V3RhPt4 (space group Amm2), at 4 GPa
functional: GGA-PBEsol
mean density of states in a window of roughly ±0.2 eV centred on E_F: 0.990 states/eV per atom